DFT results

According to B3LYP-D4/C-PCM with no outer waters, aqueous [Mn(C2H6O7P2)(H2O)4] (octahedral, sextet, ligand bound by 2 phosphoryl O, protonated at alcohol O and phosphoryl O ×2; ligand, in any protonation state: 1-hydroxyethane-1,1-diphosphonate) has a shortest bond length from Mn to the ligand's phosphoryl O of 2.167 Å, a longest bond length from Mn to the ligand's phosphoryl O of 2.181 Å, a shortest bond length from Mn to water of 2.220 Å and a longest bond length from Mn to water of 2.245 Å.